Calculated properties

compound; symmetry; system; functional; remark; result
crystalline SiO2 in the α-cristobalite form, (101) face, with 4.9 F atoms/nm²; -; ligand transfer F* + HI → I* + HF, which hands I to a top Si atom (originally bonded to 3 O and 1 F), 1.63 nm² cell; r2SCAN+rVV10; -; "r(I-Si) at the TS, bond formed 2.79 angstrom; r(H-F) at the TS, bond formed 1.09 angstrom; hydrogen-iodine distance in the transition-state geometry, for the bond that breaks 1.95 angstrom; fluorine-silicon distance in the transition-state geometry, for the bond that breaks 1.87 angstrom; ν_imag of the transition state (lower bound) 320 cm-1"
NH2/H-terminated Si(100)-(2×1) (one of each per dimer, all NH2 on the same side of the dimer row); -; band of the N-H stretch of weakly hydrogen-bonded NH bonded to Mo and Si (one mode per cell) at the reacting site after the step N-H* + MoO2Cl2 → N-MoO2Cl* + HCl, 1.2 nm² cell; DFT (PBEsol); the product may have lower forms; harmonic vibrational frequency 2839 cm-1
Sn-substituted h-BN monolayer with an adjacent V_N, Sn on the B sublattice, free-standing; -; -; r2SCAN+rVV10; -; charge state with the lowest formation energy at midgap E_F 0.00 e
zinc-blende Si0.5Ge0.5; -; vanadium interstitial, an ordered alloy, net spin 3 μB at charge +2 and 4 μB at charge +1; r2SCAN meta-GGA; such values missed their lab check; "energy released on relaxing charge state +2 from the equilibrium geometry of charge state +1 to its own 0.01 eV; Huang-Rhys parameter for charge state +2, from the relaxed geometry of charge state +1 0.56; effective vibrational quantum ħΩ at charge +2 along the generalized coordinate Q between charge states +2 and +1 24 meV; energy released on relaxing charge state +1 from the equilibrium geometry of charge state +2 to its own 0.01 eV; Huang-Rhys parameter for charge state +1, from the relaxed geometry of charge state +2 0.56; effective vibrational quantum ħΩ at charge +1 along the generalized coordinate Q between charge states +2 and +1 24 meV"
Pt(111) with 0.9 F per nm² on its terrace; -; etch step *PtF5 + *F → PtF6(g) (the Pt is an adatom, and takes F from the terrace), 1.07 nm² cell; r2SCAN+rVV10; "its electronic state is in doubt; other bonds change too; the open-shell product is less sure"; zero-point correction to the reaction energy to the separated products 0.01 eV
a free-standing (110) film of 8 cation layers cut from polar orthorhombic (Pca21) ZrO2; -; polar axis c, with 4 H2O taken up on each face per 37 Å² cell; one-shot HSE06 on r2SCAN+rVV10 orbitals and geometries; "this method missed its lab check; some molecules are loosely bound and turn easily; sensitive to the arrangement of H; the k-mesh can miss a band edge"; ionization energy (IE) from the bulk VBM to the mean vacuum level of the two faces 7.55 eV
bare Ru(0001); -; "RuO4 adsorbed on a full inhibitor layer of HCOOH (bound by HCOOH → CHO2* + ½ H2; 7.6 per nm²), 1.57 nm² cell"; transition-state theory on r2SCAN+rVV10; "not checked against measurements; with estimated vibrations"; "Arrhenius activation energy of molecular desorption at 250 °C 1.53 eV; log10 of the prefactor of molecular desorption in s⁻¹ at 250 °C 17.2; base-10 logarithm of the rate constant for desorption of the intact molecule in s⁻¹ at 150 °C -1.0; base-10 logarithm of the rate constant for desorption of the intact molecule in s⁻¹ at 250 °C 2.5; base-10 logarithm of the rate constant for desorption of the intact molecule in s⁻¹ at 350 °C 4.8"
a-HfO2-coated a-In3GaZn2O8; -; mean line of the regular O atoms inside the amorphous In3GaZn2O8 in a stack; r2SCAN ΔSCF on HSE06 geometries; one small model of the interface; XPS binding energy of O 1s from the valence-band edge of amorphous In3GaZn2O8, with single-line calibration to experiment 528.68 eV
(0001)-oriented α-Al2O3 with a hydroxylated surface (15.3 bridging OH sites/nm²); -; "band of the O-C stretch of CH3 bonded to O (mixed with the rock of CH3 bonded to O; the higher in wavenumber of 2 such; one mode per cell) at the reacting site after the step O-H* + Hf(OMe)4 → O-Hf(OMe)3* + MeOH, 1.4 nm² cell"; DFT (PBEsol); "not checked against measurements; the product may have lower forms"; infrared intensity I_⊥ (per cell, field perpendicular to the surface plane) 78 km/mol
w-AlN:B with B at 16.7% of cation sites; -; (0001) film at -2% biaxial strain, one quasi-random Al40B8N48 cell, single domain; r2SCAN meta-GGA; "the same calculation in r2SCAN+rVV10 missed its lab check; linear only in small strains; functionals disagree widely"; d33,f along the film normal -1.61 pm/V
the reaction SiCl3* → SiCl2* + Cl* on Si-terminated NbSi2(10-12); -; -; harmonic transition-state theory on RPBE//rev-vdW-DF2; -; "log₁₀ of the forward rate constant k_f (s⁻¹) at 200 °C 10.4; log₁₀ of the forward rate constant k_f (s⁻¹) at 300 °C 10.7; log₁₀ of the forward rate constant k_f (s⁻¹) at 400 °C 11.0; log10 of the reverse rate coefficient in s⁻¹ per surface site at 300 °C, for unit coverages of the reacting species 6.8"
the gas-phase oxidative addition Co(CO)3 + CH3CH2I → Co(C2H5)I(CO)3; -; -; r2SCAN-D4//ωB97X-D3(BJ); "the same calculation in ωB97M-V missed its lab check on transition metals' reaction enthalpies; the path may end in a higher isomer of the product"; ΔH_r(T = 298 K) -88.7 kJ/mol
β-Si3N4(0001) surface with 6.0 NH2 groups and 6.0 NH groups per nm²; -; "etch step (*N)2(*NH)Hf(NH2) + HF(g) + H2O(g) → (*N)2(*NH)HfF + H2O(g) + NH3(g) (HF replacing NH2, with H2O as the proton's relay; Hf in place of the reacting Si atom; the site also has a dative bond to *NH), 1.50 nm² cell"; rev-vdW-DF2//r2SCAN+rVV10; "r2SCAN+rVV10 missed its lab check on barriers; a barrierless path may exist; a higher saddle may lie on the way; the saddle covers only a later part of the step; the saddle may be that of another motion"; "kinetic barrier from the starting point of the reaction pathway 0.34 eV; TS energy relative to isolated reactants -2.01 eV; largest forward energy span between any two states of the reaction profile, including desorption 1.01 eV"
monoclinic HfO2; No. 14; Ru_Hf center, net spin 0 μB at charge -2 and 1 μB at charge -3; HISS; "one charge is never the lowest (negative U); this method missed its lab check"; "(-2/-3) level relative to the valence band maximum 6.18 eV; (-2/-3) level's depth below the conduction band minimum 0.40 eV"
aqueous [WO3(C6H4O2)(H2O)]²⁻; -; "distorted octahedral, singlet, ligand bound by 2 phenolic O; ligand, in any protonation state: catecholate"; B3LYP-D4/C-PCM with no outer waters; -; "oxygen–hydrogen bond length for the most positive hydrogen 0.971 angstrom; E_ZPE 313.1 kJ/mol; tungsten coordination number (CN) 6"
scission of surface-bound Al(CH3)Cl2 into surface-bound AlCl2 and CH3 on Ni(111); -; -; RPBE//rev-vdW-DF2; "this method puts whole depositions too far uphill; a bond is so stretched that an adsorbate may be little more than its pieces"; ΔE of reaction with adsorbates at infinite separation -0.07 eV